First-principles data

formula  space group  functional  result
ZrTiNi2Sn2  Pm  r2SCAN shifted to the HSE06 gap  calculated optical absorption onset relative to E$_g$ 0.62 eV; direct optical absorption onset E$_{onset}$ at 10 μm⁻¹ 1.41 eV; α at 589 nm (direct transitions only) 55 per μm; theoretical maximum power conversion efficiency of a 0.5 μm thick solar cell from direct absorption 11.3 %
LiLa2NpS6  P21/c  DFT-r2SCAN  hole eff. mass (6° from ab-plane normal) 12 mₑ; hole eff. mass (b direction) 16 mₑ; m$_h$* (6° from a) 32 mₑ
orthorhombic Al5 Au1 Pt1 Sr1  No. 44  DFT-r2SCAN  average volume per atom 19 Å^3/atom
tetragonal Ba1 F1 S2 Sb1  No. 129  DFT-r2SCAN  ⟨V$_{Bader}$⟩(Ba) 23.4 Å^3; ⟨V$_{Bader}$⟩(Sb) 23.5 Å^3; ⟨V$_{Bader}$⟩(S) 29.6 Å^3; ⟨V$_{Bader}$⟩(F) 14.1 Å^3
monoclinic Ca1 Se4 Sr1 Y2  No. 10  r2SCAN+rVV10  density of states at the Fermi energy 0.37 per eV per atom
monoclinic Au4 Ba2 Sr5  No. 12  DFT-r2SCAN  ⟨V$_{Bader}$⟩(Ba) 35.7 Å^3; ⟨V$_{Bader}$⟩(Sr) 25.6 Å^3; ⟨V$_{Bader}$⟩(Au) 51.8 Å^3
orthorhombic N4 Sr1 Ta2  No. 63  DFT-r2SCAN  hole effective mass along the c axis 0.63 mₑ; a-axis hole effective mass 0.96 mₑ; hole eff. mass (b direction) 2.4 mₑ
rhombohedral Ba3 Fe1 O4  No. 167  r2SCAN+U  single-crystal elastic constant C11 142 GPa; single-crystal elastic constant C12 63.1 GPa; single-crystal elastic constant C13 48.0 GPa; single-crystal elastic constant C33 100 GPa; single-crystal elastic constant C44 32.1 GPa; single-crystal elastic constant C14 8.7 GPa